Within one-shot HSE06 on r2SCAN+rVV10 orbitals and geometries, a free-standing ZrO2 slab (parent phase: tetragonal P42/nmc, orientation: (101), cation layers: 5) (indexed with a = 3.6 Å, b = 3.6 Å, c = 5.2 Å, coverage of 3 H2O per 45 Å² on each surface) (remark: not checked against measurements; sensitive to the arrangement of H; the k-mesh can miss a band edge) is found to have an EA (bulk band edge, mean of both faces) of 1.42 eV.
a free-standing (011) film of 8 cation layers cut from polar orthorhombic (Pca21) Hf0.5Zr0.5O2 (polar axis c, Hf and Zr in alternate planes, with 1 H2O taken up on each face per 37 Å² cell) was studied in one-shot HSE06 on r2SCAN+rVV10 orbitals and geometries (remark: not checked against measurements; it may have no barrier to the lower form; sensitive to the arrangement of H; only metastable; the k-mesh can miss a band edge), where its electron affinity of the P+ face measured from the bulk E_C equals 0.90 eV and its E_ea relative to the bulk conduction-band edge (negatively polarised face) equals 2.91 eV.
Within r2SCAN+rVV10, a free-standing (010) film of 6 cation layers cut from antipolar orthorhombic (Pbca) HfO2 (indexed on a 10.0 × 5.2 × 5.0 Å cell, at +1.5% biaxial strain, bare) (remark: not checked against measurements; the k-mesh can miss a band edge) is found to have an EA (bulk band edge, mean of both faces) of 3.78 eV.